formula  space group  system  method  remark  result
KNa2Cl3  Immm  -  DFT (PBE)  -  electron effective mass 0.42 m₀
cubic Laves phase Be2Cu  -  Pd-for-Cu substitution, 12.5% Pd-doped  DFT (PBEsol)  -  DOS near E_F (about ±0.4 eV) 0.173 states/eV per atom
reidite (zirconium orthosilicate)  -  (001) facet, 5.2 Å thick  DFT (PBE)  doubtful: it includes the strain energy of another functional's geometry  E_surf 0.78 J/m2
TaNbO5 (tantalum niobium oxide)  Cm  neutral O vacancy (site 2 of 4), 28-atom supercell, elemental reference states  r2SCAN meta-GGA  doubtful: it includes the strain energy of another functional's geometry  E_f 6.31 eV
RuNiAl2  P4/mmm  (110) surface, 8.4 Å film  DFT (PBEsol)  -  E_surf 2.19 J/m2
TiSnSe4 (titanium tin selenide)  Pmn21  -  optB88-vdW  -  formation energy -0.74 eV/atom
PtOSe  P3m1  -  r2SCAN+rVV10  -  bulk modulus B 91 GPa
Li2Ag5 intermetallic  C2/m  (100) facet, 4.9 Å thick  DFT (PBE)  -  E_surf 0.74 J/m2
(100) AlB2N2P surface  Imm2  7.7 Å thick  DFT (PBEsol)  -  vacuum work function 4.51 eV
NbW3Ti2C6 (niobium tungsten titanium carbide)  C2/m  (010) facet, 4.6 Å thick  DFT (PBE)  -  vacuum work function 4.21 eV
(11-20) Pb2CGe surface  R3m  9.9 Å thick  DFT (PBEsol)  -  vacuum work function 3.99 eV
CdBe3S3Se  P3m1  As substituting for S (site 1 of 3), 1 in 12  DFT (PBEsol)  -  substitution energy 2.27 eV
indium(II) sulfide (InS)  C2/m  2D sheet, layer count 2  HSE06@PBE  -  CBM depth below vacuum 3.59 eV
GeTiO4  Cmmm  (100) surface, 9.6 Å film  DFT (PBEsol)  -  nearest-neighbor distance averaged over all atoms 1.859 Å; z_max − z_min of the slab's atomic positions 8.796 Å; minimum atomic pair distance r_min 1.810 Å
lithium indium ditelluride (LiInTe2)  I4/mcm  -  DFT (PBE)  -  electron effective mass 0.20 m₀
GdScSi2 (gadolinium scandium silicide)  Amm2  -  PET-OMat-S (machine-learned potential)  -  minimum optical phonon frequency ω_min at the Γ point (imaginary modes negative) 145.9 cm-1